Simulation summary

Ca8Bi5S [I-4, #82]
functional: vdW-DF3-opt2
density of states within about 0.4 eV of the Fermi level: 0.430 states/eV per atom